First-principles data

At the r²SCAN+rVV10 on r²SCAN geometries level, an extra Mo atom in amorphous SiOₓ with x = 1.5 (charge 0, mean over cells) (remark: not checked against measurements; the glass is a bond-switching model; an electronic state is unsure) shows a barrier to migrate 10 Å from its lowest site of 3.92 eV.
According to DD-PBE0 on r²SCAN geometries, an extra Cu atom in amorphous SiBCN with 8% H (charge +1, mean over cells) (remark: not checked against measurements; the glass is a bond-switching model; the guest binds to a flaw of the glass in some cells; may be too low, as a lower state was found) has a barrier to migrate 10 Å from its lowest site of 1.69 eV.
According to r²SCAN+rVV10 on r²SCAN geometries, a-SiOC with 9% C and no H, with a single Na interstitial (charge state +1, averaged over cells) (remark: not checked against measurements; the glass is a bond-switching model) has a barrier to migrate 10 Å from its lowest site of 0.63 eV.
According to DFT-r2SCAN, lithium interstitial in hydrogenated SiCN glass, 21 at.% hydrogen (charge state 0, averaged over cells) (remark: not checked against measurements; the glass is a bond-switching model; charge or spin leaves the guest in some cells; the guest binds to a flaw of the glass in some cells) has a barrier to migrate 10 Å from its lowest site of 1.25 eV.
At the DFT-r2SCAN level, Cu_i in amorphous Ta3N5 (charge state +1, averaged over cells) (remark: not checked against measurements; a learned potential made the glass; a lower path may be missing) shows a barrier to migrate 10 Å from its lowest site of 1.81 eV.
According to PBEsol on r²SCAN geometries, an extra Ga atom in amorphous silicon oxycarbide with 9% C and no H (charge +1, mean over cells) (remark: not checked against measurements; the glass is a bond-switching model) has a barrier to migrate 10 Å from its lowest site of 0.48 eV.
According to DFT-r2SCAN, an isolated Al atom dissolved in borosilicate glass (B/Si = 4/15) (charge state +1, averaged over cells) (remark: not checked against measurements; the glass is a bond-switching model) has a barrier to migrate 10 Å from its lowest site of 2.65 eV.
According to DFT-r2SCAN, an extra Cu atom in amorphous sp²-bonded BN (charge +1, mean over cells) (remark: not checked against measurements; the glass is a bond-switching model; the guest binds to a flaw of the glass in some cells; may be too low, as a lower state was found) has a barrier to migrate 10 Å from its lowest site of 1.97 eV.